Simulation summary

[HISS] Ge dangling bond bonded to two Si atoms and one Ge atom near the interface between SiO₂ and fully relaxed Si₀.₂₅Ge₀.₇₅(001), 1.4 Å into the Si0.25Ge0.75 from interface 1, total charge 0, reaction: Ge-H → bare Ge + H in a nearby bond (remark: one path at one site in one model; the same calculation in HSE06 missed its lab check): reaction energy (final less initial state) = 1.73 eV
[RPBE] Mo at the Σ3(111)[11̄0] coherent twin boundary in fcc Ir, boundary loaded with 1.3 solute atoms per nm² (remark: the same calculation in r2SCAN missed its lab check): segregation energy from its most stable site in bulk Ir (negative if bound) (most stable site) = -0.07 eV
[r2SCAN+rVV10//rev-vdW-DF2] Rh(CH₂CHCH₂)(CO) adsorbed on silicon-terminated RhSi(011) with the MnP structure (lattice axes b < a < c) and a precoverage of 6.3 Cl per nm², slab cell with a surface area of 1.58 nm² (remark: the same calculation in rev-vdW-DF2 missed its lab check on clean surfaces; it binds differently on the clean surface): change in adsorption energy from the clean surface (positive if weaker) = 0.44 eV
[r2SCAN+rVV10] a free-standing (101) film of 6 cation layers cut from anatase (I41/amd) TiO2, 2×1 cell, bare, doped with 1 Si for Ti per 39 Å² cell, dopants in the middle layers (remark: not checked against measurements; the k-mesh can miss a band edge): ionisation energy (mean of both faces) = 7.62 eV, electron affinity (mean of both faces) = 5.00 eV, calculated band gap (counting any surface states) = 2.61 eV
[binary-encounter-Bethe (BEB) theory on G0W0 levels//ωB97X-D3(BJ)] gaseous Nb(SH)5, name: pentakis(sulfanyl)niobium (remark: not checked against measurements): total electron-impact ionization cross section at 70 eV = 26.8 Å², total electron-impact ionization cross section at 100 eV = 25.0 Å², total electron-impact ionization cross section at 200 eV = 18.7 Å², total electron-impact ionization cross section at 500 eV = 10.5 Å², total electron-impact ionization cross section at 1000 eV = 6.21 Å²
[rev-vdW-DF2] inward diffusion of F at the Ru(10-11) surface, 1.5 F atoms/nm², from its most stable site up to 2.15 Å deep to that 2.15 to 4.3 Å deep (remark: not checked against measurements; the saddle leads to a state with a displaced host atom; not the effective barrier, as the route passes a lower minimum that would trap the atom): energy of the saddle point relative to the starting site (without zero-point energy) = 0.24 eV
[HSE06 on r2SCAN geometries] amorphous phase of In-Ga-Zn-O with 1:1:4 cation stoichiometry, Zn atom (bonded to 4 O; to 5 O without the defect; 2.67 Å from the defect) at interstitial H (charge -1; as a hydroxyl; nearest metals Zn at 2.5 Å, Zn at 2.7 Å, Zn at 2.8 Å, Zn at 2.8 Å and Ga at 3.0 Å) (remark: such values missed their lab check; a learned potential made the glass; metals trap two of the electrons, and in HSE06 such forms are almost never as stable as charge +1): quadrupole coupling C_Q of ⁶⁷Zn = -27.3 MHz
[r2SCAN+rVV10] RuCp2 adsorbed on α-cristobalite SiO2(101) with 4.9 Cl per nm², coverage 0.61 × 10¹⁴ cm⁻², molecular state: deformation energy of the surface = 0.02 eV, deformation energy of the adsorbate = 0.00 eV, interaction energy of the deformed adsorbate and surface = -0.49 eV, nonlocal dispersion term of the adsorption energy = -0.39 eV